Relaxed structures from a DFT study of these cases:
- an O vacancy with added N near the interface of SiO2 on Si0.75Ge0.25(001) strained to Si
- an O vacancy near the interface of SiO2 on Si0.75Ge0.25(001) strained to Si

They can include metastable forms and reference structures, such as a clean host or a free molecule. Learned potentials proposed many of the starting structures, and made any amorphous part.

A periodic cell (Ge20H6NO68Si113, charge -1), relaxed in r2SCAN:
208
Lattice="10.8886 0 0 0 10.8886 0 0.5327 0.1803 30.2467" pbc="T T T"
O 2.815 8.191 0.145
O 8.326 2.701 0.249
Si 4.412 4.119 0.642
Si 1.658 7.097 0.599
Si 3.938 9.314 0.616
Si 1.276 1.285 0.714
Si 7.451 7.372 0.75
Si 9.14 9.104 0.734
Si 7.245 1.562 0.77
Si 9.44 3.77 0.841
Si 2.809 5.407 1.846
Si 5.575 8.192 1.934
Si 2.818 0.028 1.96
Si 8.312 5.516 1.962
Si 0.088 8.195 1.961
Si 5.675 2.762 2.059
Si 8.281 10.838 2.095
Si 10.924 2.595 2.188
Si 4.201 1.388 3.321
Si 1.493 4.059 3.319
Si 4.197 6.764 3.259
Si 1.46 9.541 3.339
Si 6.991 4.141 3.401
Si 9.689 6.795 3.371
Si 6.84 9.535 3.406
Si 9.6 1.261 3.525
Si 2.858 2.736 4.711
Ge 5.516 5.427 4.748
Si 2.852 8.152 4.652
Si 8.278 8.165 4.71
Si 8.292 2.736 4.783
Ge 0.12 5.392 4.757
Ge 0.108 10.797 4.843
Ge 5.487 10.889 4.786
Ge 1.514 6.813 6.128
Si 4.131 9.477 6.139
Ge 1.498 1.372 6.154
Ge 6.906 1.388 6.175
Si 4.171 4.049 6.158
Si 9.641 4.038 6.18
Ge 6.926 6.817 6.15
Si 9.588 9.453 6.193
Si 2.834 5.407 7.535
Si 8.277 5.399 7.528
Si 10.976 8.123 7.535
Si 5.512 8.163 7.529
Si 2.818 10.843 7.535
Si 8.259 10.856 7.545
Si 5.523 2.726 7.558
Si 10.982 2.695 7.559
Si 4.157 1.345 8.879
Si 9.596 1.341 8.918
Si 1.477 4.033 8.898
Si 6.922 4.052 8.912
Si 4.169 6.784 8.898
Si 9.625 6.756 8.89
Si 1.445 9.485 8.891
Si 6.88 9.504 8.897
Si 8.255 8.125 10.219
Si 2.844 2.699 10.273
Si 8.261 2.707 10.315
Ge 5.529 5.4 10.295
Ge 10.962 5.356 10.287
Si 2.806 8.139 10.261
Ge 10.948 10.829 10.293
Ge 5.486 10.867 10.286
Si 9.553 9.436 11.644
Ge 1.483 1.335 11.679
Ge 6.841 1.378 11.729
Si 4.176 4.023 11.701
Si 9.614 4.022 11.738
Ge 1.478 6.742 11.685
Ge 6.932 6.796 11.696
Si 4.122 9.484 11.668
Si 10.87 8.041 12.997
Si 5.517 8.184 13.019
Si 8.189 10.784 12.998
Si 11.033 2.701 13.084
Si 2.888 5.396 13.087
Si 8.249 5.383 13.11
Si 2.768 10.785 13.084
Si 5.452 2.719 13.19
Si 9.577 1.255 14.252
Si 1.345 9.34 14.326
Si 4.243 6.835 14.411
Si 6.831 9.5 14.448
Si 4.049 1.284 14.492
Si 1.541 4.059 14.462
Si 6.882 4.104 14.535
Si 9.567 6.761 14.493
Si 10.808 10.665 15.594
Si 8.339 2.639 15.672
Si 2.744 8.071 15.713
Ge 11.035 5.438 15.822
Si 8.212 8.182 15.823
Ge 5.664 5.661 15.94
Ge 5.504 10.902 15.892
Si 2.81 2.659 15.973
O 1.042 0.716 16.322
O 4.124 3.152 16.811
Si 10.079 3.577 16.922
Si 7.211 1.208 17.118
Si 3.921 9.54 17.075
Si 9.301 9.76 17.119
Si 1.79 6.496 17.193
Si 0.944 2.039 17.278
Si 4.246 4.649 17.486
Ge 6.927 7.11 17.524
O 8.264 10.936 17.641
N 2.822 5.38 17.8
H 3.016 10.464 17.819
H 9.702 3.879 18.315
O 1.042 7.406 18.341
O 6.734 2.122 18.388
O 9.857 9.047 18.494
Si 5.334 8.543 18.603
O 0.569 1.381 18.741
O 5.224 4.371 18.77
Si 6.461 3.468 19.246
O 9.638 6.465 19.225
Si 10.615 7.767 19.163
O 7.78 4.421 19.318
Si 8.081 6.024 19.42
O 5.876 9.891 19.413
O 4.786 7.551 19.802
Si 11.065 1.323 20.299
O 9.46 1.26 20.643
O 6.068 2.985 20.73
O 11.074 8.212 20.657
O 0.784 2.659 20.942
Si 5.696 10.436 20.928
O 0.801 10.837 20.922
O 7.783 6.392 20.998
O 4.68 0.791 21.115
O 3.401 3.055 21.207
Si 4.633 7.705 21.403
O 7.138 10.951 21.416
Si 4.815 2.355 21.519
O 1.686 5.023 21.636
Si 11.009 9.525 21.591
Si 8.669 0.364 21.755
Si 1.922 3.409 21.785
O 3.101 7.359 21.794
O 5.08 9.215 21.811
O 9.444 9.84 21.881
O 5.557 6.68 22.241
Si 7.066 6.152 22.429
Si 2.384 6.138 22.569
O 7.052 4.596 22.912
O 0.848 9.229 23.001
O 5.228 2.585 23.077
O 8.7 1.103 23.193
O 1.711 2.864 23.292
O 3.511 5.306 23.385
O 7.758 7.025 23.611
O 1.356 6.738 23.658
Si 6.248 3.562 23.876
H 2.167 3.282 24.028
Si 0.712 8.127 24.169
O 10.067 7.829 24.513
Si 8.117 1.257 24.683
O 7.234 2.614 24.74
O 5.399 4.452 24.934
Si 3.962 5.175 24.915
Si 8.633 7.275 24.943
O 7.237 10.829 25.105
O 1.436 8.669 25.494
O 2.806 4.236 25.573
O 4.047 6.629 25.597
O 9.375 1.451 25.686
O 8.771 5.862 25.745
O 7.993 8.408 25.921
O 5.473 8.866 25.948
Si 6.918 9.602 26.131
H 2.845 10.675 26.123
O 0.78 2.713 26.365
Si 4.571 7.717 26.673
Si 2.174 9.491 26.669
Si 10.175 2.252 26.831
Si 2.048 3.59 26.843
O 9.369 3.624 27.178
Si 8.977 5.204 27.209
O 3.288 8.476 27.311
O 3.106 2.63 27.593
O 6.946 10.242 27.627
O 5.261 4.187 27.66
O 1.62 4.8 27.813
O 5.422 6.875 27.781
O 1.086 9.974 27.771
O 10.171 6.037 27.949
O 5.367 1.473 27.972
O 7.597 5.356 28.03
O 10.346 1.207 28.067
Si 4.561 2.843 28.258
Si 6.021 5.469 28.331
Si 6.155 0.256 28.712
Si 0.575 5.537 28.796
Si 11.014 10.792 28.783
O 9.908 9.774 29.404
O 1.377 6.743 29.511
O 5.112 10.197 29.518
H 7.703 7.32 29.56
O 7.214 0.951 29.704
O 4.423 3.13 29.846
O 10.922 4.455 29.858
O 5.777 5.374 29.939
H 2.346 2.433 30.001
O 0.954 0.376 30.082

A periodic cell (Ge20H6NO68Si113, charge -1), relaxed in r2SCAN:
208
Lattice="10.8886 0 0 0 10.8886 0 0.5327 0.1803 30.2467" pbc="T T T"
O 2.812 8.199 0.144
O 8.324 2.711 0.237
Si 4.397 4.121 0.628
Si 1.654 7.104 0.59
Si 3.933 9.322 0.623
Si 1.276 1.285 0.702
Si 9.139 9.108 0.738
Si 7.244 1.569 0.753
Si 9.438 3.781 0.83
Si 7.449 7.381 0.751
Si 2.808 5.418 1.84
Si 5.577 8.206 1.934
Si 2.821 0.043 1.96
Si 5.677 2.773 2.042
Si 8.318 5.526 1.958
Si 0.091 8.205 1.957
Si 8.285 10.853 2.086
Si 0.042 2.61 2.171
Si 4.21 1.406 3.316
Si 1.498 4.073 3.312
Si 4.201 6.778 3.252
Si 1.466 9.556 3.334
Si 6.996 4.152 3.388
Si 9.696 6.808 3.367
Si 6.848 9.553 3.401
Si 9.608 1.278 3.512
Si 2.866 8.175 4.645
Si 2.872 2.761 4.703
Ge 5.531 5.448 4.736
Si 8.293 8.188 4.703
Si 8.306 2.757 4.772
Ge 0.136 5.413 4.753
Ge 0.12 10.822 4.834
Ge 5.503 10.914 4.782
Ge 1.516 1.396 6.144
Si 4.189 4.078 6.148
Ge 1.532 6.838 6.123
Ge 6.941 6.84 6.14
Si 4.149 9.501 6.133
Ge 6.926 1.412 6.17
Si 9.658 4.06 6.173
Si 9.606 9.477 6.184
Si 5.544 2.758 7.547
Si 2.866 5.447 7.529
Si 8.299 5.429 7.518
Si 5.537 8.193 7.521
Si 10.999 8.154 7.529
Si 2.839 10.873 7.528
Si 8.289 10.886 7.538
Si 11.012 2.726 7.551
Si 4.181 1.38 8.869
Si 9.634 1.369 8.911
Si 1.513 4.071 8.883
Si 6.944 4.084 8.899
Si 4.198 6.828 8.903
Si 9.648 6.788 8.879
Si 1.472 9.516 8.887
Si 6.91 9.534 8.886
Si 8.287 8.161 10.213
Si 2.878 2.743 10.265
Si 8.297 2.743 10.29
Ge 5.564 5.439 10.29
Ge 11.005 5.4 10.267
Si 2.843 8.195 10.272
Ge 5.519 10.904 10.265
Ge 10.99 10.864 10.297
Si 9.588 9.469 11.641
Ge 1.528 1.382 11.679
Ge 6.884 1.412 11.699
Si 4.211 4.067 11.697
Si 9.659 4.058 11.701
Ge 1.511 6.786 11.677
Ge 6.967 6.835 11.695
Si 4.16 9.56 11.68
Si 10.926 8.1 13.002
Si 5.54 8.227 13.007
Si 8.214 10.818 12.985
Si 11.043 2.727 13.065
Si 2.907 5.429 13.08
Si 8.333 5.43 13.078
Si 2.855 10.908 13.122
Si 5.532 2.775 13.159
Si 9.599 1.28 14.247
Si 1.422 9.428 14.293
Si 1.552 4.069 14.44
Si 4.26 6.88 14.393
Si 6.864 9.529 14.434
Si 6.981 4.136 14.484
Si 9.64 6.787 14.492
Si 4.164 1.427 14.56
Si 10.884 10.722 15.572
Si 8.375 2.659 15.691
Si 2.767 8.142 15.698
Ge 11.107 5.458 15.843
Ge 5.75 5.691 15.842
Si 8.253 8.197 15.793
Ge 5.557 10.924 15.909
Si 3.054 3.001 15.967
O 1.053 0.858 16.285
Si 10.095 3.625 16.952
Si 7.294 1.172 17.14
Si 3.933 9.595 17.078
Si 9.393 9.737 17.083
Si 4.191 4.634 17.163
Si 1.854 6.579 17.201
Si 0.815 1.994 17.414
O 2.335 2.561 17.435
Ge 6.915 7.157 17.485
O 8.356 10.902 17.601
N 3.061 5.649 17.783
H 3.023 10.53 17.797
O 5.106 3.893 18.307
H 9.658 3.963 18.32
O 1.044 7.354 18.399
O 6.891 1.973 18.505
O 9.889 9.006 18.467
Si 5.323 8.552 18.597
O 11.188 1.211 18.742
Si 6.378 3.382 19.115
O 7.595 4.463 19.179
O 9.582 6.434 19.208
Si 10.589 7.718 19.171
Si 8.004 6.033 19.372
O 5.908 9.868 19.434
O 4.795 7.542 19.79
Si 10.918 1.264 20.325
O 5.885 3.117 20.624
O 9.33 1.223 20.709
O 11.001 8.165 20.679
O 0.681 2.633 20.855
Si 5.627 10.438 20.925
O 4.632 0.82 21.004
O 7.715 6.353 20.961
O 0.689 10.81 20.97
O 3.273 3.024 21.218
Si 4.722 2.375 21.449
Si 4.572 7.704 21.381
O 7.027 10.936 21.541
O 1.582 5.005 21.608
Si 10.913 9.477 21.612
Si 1.787 3.385 21.748
O 3.041 7.314 21.733
Si 8.578 0.304 21.821
O 4.935 9.238 21.784
O 9.338 9.766 21.886
O 5.514 6.717 22.246
Si 7.011 6.14 22.404
Si 2.319 6.109 22.528
O 6.984 4.582 22.879
O 5.193 2.558 22.997
O 0.768 9.204 23.016
O 8.7 1.03 23.257
O 1.519 2.854 23.253
O 3.453 5.275 23.335
O 1.322 6.719 23.641
O 7.732 6.989 23.588
Si 6.187 3.531 23.828
H 1.98 3.262 23.993
Si 0.666 8.092 24.175
O 10.028 7.779 24.527
Si 8.066 1.24 24.715
O 7.176 2.592 24.7
O 5.323 4.399 24.892
Si 3.9 5.148 24.868
Si 8.584 7.242 24.934
O 7.175 10.82 25.131
O 2.734 4.226 25.531
O 1.39 8.637 25.497
O 4.013 6.599 25.559
O 9.301 1.456 25.74
O 8.716 5.834 25.746
O 7.94 8.383 25.901
O 5.424 8.849 25.937
Si 6.87 9.577 26.134
H 2.828 10.632 26.099
O 0.745 2.702 26.375
Si 4.53 7.683 26.645
Si 2.145 9.462 26.66
Si 2.02 3.585 26.828
Si 10.142 2.251 26.859
O 9.349 3.628 27.211
Si 8.959 5.207 27.217
O 3.248 8.432 27.297
O 3.101 2.638 27.563
O 5.275 4.171 27.644
O 6.912 10.206 27.635
O 5.394 6.853 27.749
O 1.611 4.801 27.801
O 1.074 9.973 27.766
O 10.167 6.049 27.926
O 5.353 1.464 27.963
O 10.335 1.206 28.091
O 7.59 5.373 28.055
Si 4.552 2.839 28.241
Si 6.008 5.464 28.321
Si 6.142 0.252 28.709
Si 0.569 5.548 28.78
Si 11.009 10.785 28.789
O 9.903 9.764 29.403
O 1.374 6.751 29.499
O 5.096 10.21 29.527
H 7.699 7.332 29.561
O 7.213 0.955 29.686
O 4.405 3.135 29.828
O 10.911 4.469 29.842
O 5.749 5.383 29.926
H 2.333 2.416 29.965
O 0.953 0.358 30.09

A periodic cell (Ge20H6NO68Si113, net moment 1 μB), relaxed in r2SCAN:
208
Lattice="10.8886 0 0 0 10.8886 0 0.5327 0.1803 30.2467" pbc="T T T"
O 8.33 2.712 0.249
O 2.817 8.2 0.154
Si 4.403 4.12 0.634
Si 1.659 7.105 0.595
Si 3.938 9.323 0.628
Si 1.28 1.285 0.709
Si 9.143 9.107 0.744
Si 7.251 1.569 0.76
Si 9.444 3.783 0.838
Si 7.453 7.381 0.757
Si 2.814 5.419 1.845
Si 5.582 8.207 1.941
Si 2.826 0.044 1.967
Si 5.683 2.773 2.049
Si 8.321 5.528 1.966
Si 0.096 8.206 1.963
Si 8.291 10.853 2.093
Si 0.049 2.612 2.179
Si 4.215 1.407 3.321
Si 1.503 4.076 3.318
Si 4.205 6.778 3.258
Si 1.47 9.557 3.34
Si 6.999 4.153 3.394
Si 9.701 6.809 3.373
Si 6.853 9.554 3.406
Si 9.613 1.28 3.517
Si 2.878 2.763 4.708
Ge 5.534 5.448 4.741
Si 2.87 8.175 4.65
Si 8.298 8.19 4.707
Si 8.311 2.759 4.777
Ge 0.14 5.415 4.758
Ge 0.125 10.822 4.839
Ge 5.508 10.915 4.785
Ge 1.521 1.398 6.146
Ge 1.535 6.839 6.128
Ge 6.945 6.841 6.141
Si 4.153 9.503 6.136
Ge 6.93 1.412 6.173
Si 4.192 4.08 6.156
Si 9.663 4.062 6.175
Si 9.61 9.478 6.189
Si 2.868 5.45 7.536
Si 8.303 5.431 7.518
Si 5.543 8.195 7.521
Si 11.003 8.156 7.532
Si 2.844 10.875 7.528
Si 8.292 10.888 7.542
Si 11.016 2.727 7.552
Si 5.549 2.757 7.551
Si 4.184 1.379 8.871
Si 9.639 1.371 8.911
Si 1.514 4.071 8.888
Si 6.952 4.085 8.9
Si 4.204 6.833 8.905
Si 9.649 6.791 8.88
Si 1.476 9.519 8.888
Si 6.914 9.534 8.888
Si 8.291 8.164 10.216
Si 2.881 2.742 10.266
Si 8.304 2.743 10.291
Ge 5.571 5.44 10.285
Ge 11.002 5.401 10.267
Si 2.847 8.201 10.271
Ge 5.524 10.904 10.267
Ge 10.992 10.865 10.297
Si 9.591 9.475 11.643
Ge 1.532 1.381 11.68
Ge 6.894 1.409 11.696
Si 4.221 4.067 11.689
Si 9.661 4.059 11.705
Ge 1.509 6.793 11.667
Ge 6.971 6.834 11.693
Si 4.162 9.563 11.682
Si 10.929 8.104 12.999
Si 5.552 8.234 13.004
Si 8.22 10.82 12.992
Si 11.042 2.72 13.065
Si 5.54 2.774 13.149
Si 2.909 5.433 13.057
Si 8.333 5.43 13.081
Si 2.855 10.909 13.125
Si 9.6 1.285 14.261
Si 1.417 9.433 14.299
Si 1.557 4.084 14.421
Si 4.247 6.885 14.375
Si 6.868 9.53 14.44
Si 6.988 4.119 14.488
Si 9.636 6.797 14.488
Si 4.191 1.417 14.552
Si 10.883 10.726 15.583
Si 8.381 2.658 15.714
Si 2.783 8.157 15.69
Ge 11.089 5.441 15.818
Ge 5.776 5.728 15.802
Si 8.244 8.186 15.799
Si 3.04 2.982 15.928
Ge 5.565 10.92 15.921
O 1.056 0.86 16.298
Si 10.106 3.624 16.975
Si 4.205 4.619 17.147
Si 3.938 9.6 17.091
Si 9.391 9.731 17.101
Si 7.295 1.168 17.159
Si 1.819 6.592 17.164
Si 0.833 1.996 17.433
O 2.36 2.57 17.417
Ge 6.919 7.142 17.516
O 8.36 10.9 17.615
N 3.035 5.62 17.692
H 3.017 10.526 17.807
O 5.141 3.919 18.277
H 9.681 3.983 18.34
O 1.045 7.338 18.393
O 6.881 1.968 18.518
O 9.9 8.998 18.473
Si 5.319 8.553 18.615
O 0.33 1.219 18.762
Si 6.386 3.381 19.129
O 7.609 4.452 19.188
O 9.59 6.432 19.213
Si 10.6 7.714 19.188
Si 8.02 6.018 19.403
O 5.918 9.861 19.438
O 4.771 7.534 19.784
Si 10.929 1.26 20.349
O 5.855 3.136 20.619
O 9.338 1.207 20.711
O 11.026 8.164 20.682
O 0.677 2.634 20.877
Si 5.636 10.432 20.935
O 4.647 0.817 20.999
O 7.729 6.343 20.98
O 0.705 10.804 20.981
O 3.264 3.006 21.233
Si 4.565 7.694 21.386
Si 4.716 2.369 21.463
O 7.04 10.921 21.541
O 1.586 5 21.623
Si 10.931 9.471 21.63
O 3.037 7.305 21.739
Si 8.59 0.29 21.832
Si 1.784 3.381 21.778
O 4.936 9.229 21.777
O 9.353 9.753 21.886
O 5.516 6.704 22.23
Si 7.011 6.13 22.423
Si 2.323 6.102 22.55
O 6.984 4.571 22.881
O 5.204 2.544 23.001
O 0.785 9.194 23.028
O 8.712 1.017 23.264
O 1.518 2.851 23.279
O 3.463 5.27 23.346
O 7.716 6.984 23.605
O 1.329 6.713 23.661
Si 6.194 3.519 23.841
H 1.967 3.258 24.027
Si 0.665 8.084 24.193
O 10.021 7.773 24.51
Si 8.078 1.229 24.726
O 7.189 2.582 24.702
O 5.327 4.385 24.9
Si 3.907 5.141 24.883
Si 8.584 7.236 24.946
O 7.186 10.812 25.137
O 2.736 4.222 25.54
O 1.373 8.627 25.522
O 4.026 6.594 25.567
O 9.314 1.449 25.747
O 8.724 5.828 25.752
O 7.949 8.378 25.915
O 5.432 8.845 25.944
Si 6.877 9.572 26.146
H 2.825 10.621 26.094
O 0.751 2.7 26.386
Si 4.537 7.681 26.655
Si 2.146 9.457 26.671
Si 2.026 3.582 26.841
Si 10.148 2.248 26.87
O 9.352 3.623 27.219
Si 8.965 5.202 27.226
O 3.252 8.428 27.302
O 3.109 2.635 27.572
O 6.92 10.204 27.644
O 5.279 4.173 27.653
O 1.62 4.799 27.814
O 5.4 6.854 27.761
O 1.087 9.975 27.784
O 10.174 6.045 27.932
O 5.364 1.465 27.971
O 10.34 1.204 28.103
O 7.597 5.373 28.063
Si 4.56 2.839 28.249
Si 6.014 5.464 28.33
Si 6.15 0.252 28.717
Si 0.575 5.548 28.787
Si 11.014 10.784 28.801
O 9.907 9.761 29.412
O 1.378 6.753 29.507
O 5.102 10.212 29.536
H 7.702 7.33 29.569
O 7.22 0.952 29.697
O 4.412 3.133 29.838
O 10.918 4.473 29.855
O 5.757 5.383 29.937
H 2.338 2.413 29.97
O 0.949 0.357 30.109

A periodic cell (Ge20H6NO68Si113, charge +1), relaxed in r2SCAN:
208
Lattice="10.8886 0 0 0 10.8886 0 0.5327 0.1803 30.2467" pbc="T T T"
O 2.823 8.196 0.157
O 8.341 2.705 0.254
Si 4.41 4.116 0.621
Si 1.664 7.099 0.585
Si 3.947 9.317 0.619
Si 1.285 1.273 0.698
Si 7.46 7.368 0.749
Si 9.146 9.098 0.731
Si 7.259 1.562 0.751
Si 9.457 3.776 0.83
Si 2.823 5.413 1.844
Si 5.593 8.196 1.937
Si 2.833 0.035 1.964
Si 5.688 2.767 2.044
Si 8.33 5.518 1.965
Si 0.101 8.202 1.96
Si 8.3 10.843 2.091
Si 0.066 2.606 2.176
Si 4.223 1.4 3.312
Si 1.514 4.071 3.314
Si 4.211 6.773 3.25
Si 1.478 9.549 3.332
Si 7.005 4.144 3.387
Si 9.71 6.804 3.367
Si 6.861 9.545 3.401
Si 9.623 1.275 3.506
Si 2.888 2.753 4.709
Ge 5.544 5.442 4.741
Si 2.88 8.167 4.653
Si 8.308 8.181 4.709
Si 8.319 2.749 4.777
Ge 0.15 5.408 4.756
Ge 0.134 10.814 4.837
Ge 5.516 10.907 4.782
Ge 1.527 1.392 6.141
Ge 1.542 6.831 6.125
Ge 6.95 6.836 6.138
Si 4.161 9.5 6.132
Ge 6.938 1.402 6.169
Si 4.202 4.073 6.152
Si 9.67 4.058 6.169
Si 9.619 9.473 6.186
Si 2.879 5.437 7.539
Si 8.311 5.424 7.52
Si 11.016 8.148 7.534
Si 5.549 8.19 7.523
Si 2.851 10.868 7.531
Si 8.301 10.878 7.546
Si 0.133 2.72 7.553
Si 5.562 2.746 7.556
Si 4.184 1.38 8.871
Si 9.64 1.373 8.909
Si 1.514 4.068 8.886
Si 6.955 4.086 8.9
Si 4.205 6.834 8.902
Si 9.65 6.792 8.878
Si 1.478 9.521 8.887
Si 6.914 9.533 8.889
Si 8.294 8.162 10.219
Si 2.884 2.739 10.272
Si 8.309 2.74 10.298
Ge 5.575 5.439 10.288
Ge 11.007 5.4 10.267
Si 2.849 8.197 10.271
Ge 5.528 10.901 10.276
Ge 10.994 10.864 10.298
Si 9.585 9.481 11.642
Ge 1.526 1.385 11.68
Ge 6.89 1.417 11.699
Si 4.219 4.073 11.688
Si 9.66 4.067 11.706
Ge 1.503 6.799 11.663
Ge 6.969 6.837 11.694
Si 4.154 9.562 11.683
Si 10.924 8.107 12.998
Si 5.553 8.233 13.007
Si 8.217 10.823 12.999
Si 11.044 2.721 13.071
Si 2.905 5.439 13.054
Si 8.335 5.431 13.087
Si 2.849 10.907 13.124
Si 5.538 2.779 13.152
Si 9.584 1.304 14.265
Si 1.401 9.443 14.298
Si 1.547 4.107 14.421
Si 4.231 6.895 14.378
Si 6.857 9.538 14.446
Si 4.182 1.424 14.549
Si 6.981 4.128 14.493
Si 9.628 6.807 14.488
Si 10.869 10.737 15.584
Si 8.372 2.67 15.726
Si 2.774 8.172 15.691
Ge 11.075 5.448 15.824
Ge 5.774 5.747 15.796
Si 8.228 8.185 15.799
Si 3.03 2.989 15.918
Ge 5.551 10.928 15.924
O 1.046 0.865 16.296
Si 10.104 3.629 16.988
Si 3.924 9.612 17.098
Si 9.375 9.735 17.114
Si 7.28 1.177 17.165
Si 4.192 4.635 17.158
Si 1.804 6.608 17.17
Si 0.834 1.997 17.441
O 2.361 2.577 17.406
Ge 6.909 7.148 17.531
O 8.344 10.905 17.612
N 3.017 5.63 17.683
H 2.999 10.54 17.804
O 5.14 3.933 18.268
H 9.683 3.994 18.351
O 1.033 7.359 18.39
O 6.865 1.975 18.52
O 9.887 9.008 18.481
Si 5.304 8.564 18.625
O 0.334 1.217 18.764
Si 6.376 3.39 19.135
O 7.604 4.458 19.181
O 9.585 6.441 19.208
Si 10.592 7.725 19.199
Si 8.02 6.019 19.415
O 5.909 9.871 19.434
O 4.761 7.537 19.782
Si 10.929 1.262 20.356
O 5.838 3.152 20.619
O 9.337 1.204 20.706
O 11.023 8.171 20.689
O 0.671 2.642 20.873
Si 5.634 10.438 20.939
O 4.648 0.825 20.997
O 7.729 6.343 20.985
O 0.707 10.807 20.986
O 3.254 3.005 21.238
Si 4.559 7.697 21.39
Si 4.708 2.374 21.471
O 7.042 10.918 21.537
O 1.581 5.003 21.625
Si 10.934 9.477 21.642
O 3.032 7.306 21.738
Si 8.59 0.293 21.835
Si 1.775 3.384 21.783
O 4.932 9.232 21.773
O 9.356 9.758 21.897
O 5.516 6.706 22.225
Si 7.007 6.131 22.43
Si 2.322 6.102 22.553
O 6.982 4.57 22.882
O 5.205 2.546 23.005
O 0.793 9.194 23.035
O 8.707 1.028 23.261
O 1.503 2.851 23.28
O 3.466 5.269 23.342
O 7.712 6.986 23.609
O 1.334 6.712 23.669
Si 6.195 3.52 23.846
H 1.957 3.251 24.029
Si 0.667 8.083 24.199
O 10.02 7.771 24.504
Si 8.077 1.231 24.727
O 7.187 2.583 24.709
O 5.329 4.389 24.903
Si 3.907 5.141 24.88
Si 8.586 7.235 24.946
O 7.188 10.809 25.133
O 2.738 4.216 25.534
O 1.366 8.623 25.533
O 4.022 6.592 25.569
O 9.313 1.445 25.749
O 8.727 5.825 25.751
O 7.954 8.375 25.917
O 5.435 8.842 25.94
Si 6.881 9.569 26.139
H 2.825 10.622 26.087
O 0.752 2.695 26.384
Si 4.539 7.681 26.651
Si 2.151 9.458 26.671
Si 2.027 3.577 26.834
Si 10.149 2.245 26.867
O 9.356 3.62 27.224
Si 8.966 5.199 27.223
O 3.259 8.431 27.304
O 3.109 2.631 27.571
O 6.924 10.2 27.64
O 5.28 4.17 27.653
O 1.625 4.795 27.809
O 5.401 6.854 27.76
O 1.101 9.978 27.794
O 10.173 6.042 27.937
O 5.368 1.464 27.973
O 10.343 1.204 28.106
O 7.6 5.37 28.064
Si 4.56 2.836 28.242
Si 6.017 5.464 28.322
Si 6.155 0.248 28.708
Si 0.58 5.544 28.777
Si 11.014 10.782 28.797
O 9.906 9.753 29.404
O 1.384 6.748 29.504
O 5.11 10.209 29.536
H 7.71 7.312 29.563
O 7.226 0.945 29.695
O 4.41 3.13 29.836
O 10.932 4.47 29.855
O 5.761 5.382 29.934
H 2.345 2.39 29.952
O 0.932 0.347 30.125
